Task: estimate the hybrid DFT (HSE06) result for SnGeF4 (C222_1) (remark: doubtful: it includes the strain energy of another functional's geometry).
Answer: energy of mixing from SnF2 and GeF2 in the P41212 structure 0.726 meV/atom